Task: estimate the r2SCAN result for rhodium diffusion via vacancies in titanium disilicide (Fddd, #70) (initial configuration Rh on Si site plus V(Si), ground-state pair has Rh shifted to the Ti site, cell axes a < b < c, element-rich limits at the pure elements or where vacancies form spontaneously, secondary compounds excluded) (remark: this method missed its lab check; diffusion in real samples may be far faster).
Answer: diffusion activation energy at the equilibrium vacancy concentration under Ti-rich conditions 1.83 eV and diffusion activation energy at the equilibrium vacancy concentration under Si-rich conditions 2.62 eV

Q: What does r2SCAN give for the germanium–arsenic complex ($\mathrm{Ge_{Ga}}$–$\mathrm{As_{N}}$) in wurtzite gallium mononitride (charge +1, atom: Ge with 3 N at 1.88 Å and 1 As at 2.24 Å, part of the defect)?
A: The ground-state Bader charge of Ge is 1.67 e.

Task: estimate the PBEsol on r2SCAN geometries result for iridium diffusion via vacancies in molybdenum monocarbide (P-6m2, #187) (C-site substitutional–vacancy pair, vacancy also on the C site) (remark: not checked against measurements; an upper bound; activation energies built on it missed their lab check).
Answer: in-plane migration barrier, (001) plane 3.18 eV, upper bound on the migration barrier for three-dimensional diffusion 4.59 eV and highest transition-state energy among the impurity hops, referenced to the ground-state impurity–vacancy complex 1.50 eV

Q: What does r2SCAN on HSE06 geometries give for Li on Al's site next to S on N's site in wurtzite AlN (P63mc) (charge 0, spin 1/2, about Cs symmetry)?
A: The total net spin on aluminum atoms is 0.00 electrons, the total net spin on lithium atoms is 0.03 electrons, the total net spin on nitrogen atoms is 0.93 electrons and the total net spin on sulfur atoms is 0.04 electrons.

Task: estimate the r2SCAN+rVV10 result for rutile-structured TiO$_{2}$ with Ti-site co-substitution of 1 La and 1 Sb per 16-f.u. supercell (lowest-energy configuration found, zero stress, space group P1) (remark: not checked against measurements; the rutile cell is partly reconstructed; the rutile cell can't hold a distortion that may lower it).
Answer: effective number of neighbours coordinating antimony 6, max. Sb displacement from ideal site 0.05 Å, average La–ligand bond length 2.313 Å, minimum first-shell bond length R$_{min}$ of La 2.249 Å, effective number of neighbours coordinating lanthanum 6.1 and max. La displacement from ideal site 0.41 Å

Task: estimate the HSE06 result for an O vacancy with added N near the interface of orthorhombic Hf0.5Zr0.5O2(100) on amorphous Al2O3 (0.7 Å into the amorphous Al2O3 from interface 1) (remark: one site in one model; shallow levels aren't counted; the passivant doesn't stay bonded at the defect; the defect moves or rebonds away from this site; includes a wider rearrangement of the stack; a more oxidized form may be more stable).
Answer: favoured charge state with the Fermi level at the valence band edge of orthorhombic Hf$_{0.5}$Zr$_{0.5}$O$_{2}$ 5 e and stable charge q for E$_{F}$ at the CBM of orthorhombic Hf$_{0.5}$Zr$_{0.5}$O$_{2}$ -1 e

Task: estimate the PBEsol ΔSCF on r2SCAN+rVV10 geometries result for a Ru atom (bonded to 7 C, and to 3 W of the surface) of intact adsorbed (2,4-dimethylpentadienyl)(ethylcyclopentadienyl)ruthenium on bare W(110) (coverage 0.88 per nm²) (remark: not checked against measurements; partly dissociated, with a bond stretched by over 18%; less sure for a transition metal in a compound).
Answer: core-level Ru 3d5/2 binding-energy shift (relative to Ru bonded to 10 C in gaseous Ru(EtCp)(dmpd), after adding the adsorbate-free surface's work function) -0.69 eV

Q: What does r2SCAN on HSE06 geometries give for the lithium–copper complex ($\mathrm{Li_{Zn}}$–$\mathrm{Cu_{Zn}}$) in wurtzite zinc monoxide (charge 0, spin 1, about Cs symmetry, nucleus: O with 1 Cu at 1.85 Å, 2 Zn at 1.97 Å and 1 Li at 2.17 Å, 1.85 Å from the atom with the most spin) (remark: in a test radical the isotropic part was over 25% off the all-electron value)?
A: The a$_{iso}$(¹⁷O) is -23.6 MHz and the anisotropic ¹⁷O hyperfine coupling constant b (A∥ = a + 2b) is -17.0 MHz.

Q: What does rev-vdW-DF2 give for an ordered monolayer of the carboxylic acid C19H38O2 (R-COOH → RCOO* + ½ H2, R = octadecyl) on bare CoSi2(111), ending in a Si-Co-Si trilayer (remark: not checked against measurements; a small difference, which magnifies errors)?
A: The reaction energy per additional molecule as coverage goes from 3.28 to 4.10 nm⁻² (negative if favourable) is -3.8 eV and the reaction energy per additional molecule as coverage goes from 4.10 to 5.47 nm⁻² (negative if favourable) is 2.9 eV.

Task: estimate the r2SCAN result for the (001) surface of BaTiO3 (P4mm) (tetragonal perovskite structure, 16.5 Å slab, with a stepped cut in a cell of 7.94 × 7.94 Å) (remark: in r2SCAN the structure is unstable, or nearly so, even before it's strained; may depend on the slab's thickness; may be a surface state).
Answer: depth of the highest occupied level below the vacuum level, smaller of 2 distinct values 2.67 eV and ionisation potential, upper of its 2 distinct values 3.78 eV

Task: estimate the optB88-vdW//rev-vdW-DF2 result for CH$_{3}$OH(ads) → CH$_{2}$OH(ads) + H(ads) on acetylacetonate-covered Rh(111) (1.3 ligands/nm²) (1.57 nm² cell, acac: acetylacetonate) (remark: not checked against measurements).
Answer: surface reaction energy ΔE, each adsorbate in its own cell 0.12 eV

Q: What does B2GP-PLYP-D3(BJ)//ωB97X-D3(BJ) give for the gas-phase ion-pair formation e⁻ + Ir(iPr-amd)(C2H4) → Ir(C2H4)⁻ + iPr-amd⁺ (rearranged) + e⁻ (iPr-amd: N,N'-diisopropylacetamidinato) (remark: not checked against measurements; a ground state's spin is unsure)?
A: The thermochemical threshold at 0 K is 8.91 eV.

Task: estimate the DD-PBE0 on HSE06 geometries result for Al on Zr's site next to Hf on Zr's site in monoclinic ZrO2 (P21/c) (charge 0, spin 1/2, about C1 symmetry, nucleus: Hf with 7 O at 2.04 to 2.27 Å, part of the defect, 5.68 Å from the atom with the most spin) (remark: a lower, rearranged state exists).
Answer: integrated spin magnetization in the atom's Voronoi volume 0.000 electrons

Task: estimate the optB88-vdW//rev-vdW-DF2 result for AlH$_{3}$(N(CH$_{3}$)$_{3}$)(ads) on Ru(0001) at a preadsorbed Cl coverage of 5.9 nm⁻² (1.02 nm² of surface per periodic cell) (remark: the same calculation in rev-vdW-DF2 missed its lab check on clean surfaces).
Answer: adsorption energy (negative values indicate binding) -3.47 eV

Task: estimate the r2SCAN result for wurtzite-structure ZnO containing 16.7 at.% sodium and 16.7 at.% boron relative to total cations (fully relaxed, single Zn$_{32}$Na$_{8}$B$_{8}$O$_{48}$ SQS) (remark: not checked against measurements).
Answer: piezoelectric coupling coefficient k$_{t}$^2 10.2 %

Task: estimate the rev-vdW-DF2 result for Cp2Mg/Mo(110), bare surface (not dissociated, surface concentration 0.89E14 cm-2) (remark: the same calculation in r2SCAN+rVV10 missed its lab check; partly dissociated, with a bond stretched by over 18%).
Answer: E$_{ads}$ (negative for stable adsorption) -3.18 eV

Task: estimate the ωB97M-V/SMD//B3LYP-D4 result for the reaction of HF with Si(OH)$_{2}$F–OSiH$_{3}$ (model compound for SiO$_{2}$) that cleaves the Si–O linkage in aqueous solution (associative path, 1 extra explicit water, 1 M etchant) (remark: this method missed its lab check; in ωB97M-V/SMD it lies below a neighboring minimum, so is no barrier from that side).
Answer: ΔG(TS3, Si–O cleavage) vs. separated reactants at 25 °C 32.1 kJ/mol

Q: What does HSE06 give for Sn on Al's site in InAl3As4 (P-43m) (an ordered alloy, with the pure elements as reservoirs) (remark: a lower state may be missing; not checked against measurements)?
A: The formation energy with the Fermi level at midgap is 1.34 eV, the q minimizing the formation energy E$_{f}$(q) at E$_{F}$ = E$_{g}$/2 above the VBM is 1 e, the formation energy (charge +1, Fermi level at VBM) is 0.26 eV, the formation energy (charge 0, Fermi level at VBM) is 2.20 eV and the formation energy (charge -1, Fermi level at VBM) is 4.26 eV.

Q: What does PBEsol (partly with r2SCAN force constants) + T-matrix and Boltzmann transport give for Zn on Ga's site in alpha-Ga2O3 (R-3c) (charge +1, 2 unpaired electrons, no free-carrier scattering, averaged over directions) (remark: the same calculation in r2SCAN missed its lab check on dopants that give free carriers; the defect's scattering is probably a little low; leaves out scattering by the defect's spin or reorientation; the change in the bonds probably reaches beyond the atoms calculated; sensitive to a small gap between the defect's levels)?
A: The defect concentration at which κ$_{latt}$(300 K) is 10% below its defect-free value is 1.4e+20 per cm³.

Task: estimate the rev-vdW-DF2//r2SCAN+rVV10 result for the removal of one surface atom as AgO(g) on O-adsorbed Ag(100) (θ = 18.1 O/nm², initially adsorbate-free surface) (simulation cell with a 1.33 nm² cross-section parallel to the surface) (remark: not checked against measurements; a rebuilt layer, which a real surface needn't reach; an upper bound; the slab may be too thin).
Answer: ΔE$_{removal}$ at the most favorable site found, with any ligands drawn from the surface 3.93 eV

Q: What does ωB97M-V/SMD//B3LYP-D4 give for the scission of the Si-N bond of Si(OH)$_{3}$-NHSiH$_{3}$ (a Si3N4 model cluster) by HF$_{2}$⁻ in aqueous solution (6 additional explicit water molecules, 1 M etchant, associative pathway, not the lowest path found) (remark: this method missed its lab check; ωB97M-V's Si-N barriers are far below those from measured etch rates)?
A: The Gibbs free energy barrier at 25 °C (largest rise from the reactants or any preceding minimum) is 58.0 kJ/mol.

Q: What does one-shot HSE06 on r2SCAN+rVV10 orbitals and geometries give for an unsupported (110) slab of rutile TiO$_{2}$ (space group P42/mnm) containing 6 cation layers (dopants in the second cation layer: 2 Lu for Ti and 1 O vacancy in a bare 2×1 cell of 38 Å²) (remark: the same calculation in r2SCAN+rVV10 missed its lab check)?
A: The E(Lu at site) − E(Lu at mid-film), negative if favorable is -0.584 eV per Lu.

Q: What does PW6B95-D3(BJ)//ωB97X-D3(BJ) give for the gas-phase abstraction Rh(C2H4)2(acac) + F → Rh(CH3C(O)CHC(CH2)O)(C2H4)2 + HF (acac: acetylacetonate) (remark: the same calculation in ωB97M-V missed its lab check on transition metals' reaction enthalpies)?
A: The Δ$_{r}$H(298 K) is -170.9 kJ/mol.

Task: estimate the HSE06 on r2SCAN+rVV10 geometries result for titanium-doped ZrO$_{2}$ in the polar Pca2_1 phase, Ti on 12.5% of cation sites ((001) film with ε$_{xx}$ = ε$_{yy}$ = 0% in the film plane, one Zr$_{28}$Ti$_{4}$O$_{64}$ SQS supercell, homogeneous reversal via space group Pbcm, O atoms traversing the cation planes).
Answer: calculated band-gap energy (at the transition state) 4.6 eV